grain boundary diffusion of O in bcc Mo along the Σ3(112)[1-10] symmetric tilt boundary by r²SCAN (remark: this method missed its lab check) => energy of the substitutional O above the most stable state of O there 1.53 eV, energy of the interstitial O above the most stable state of O there 0.00 eV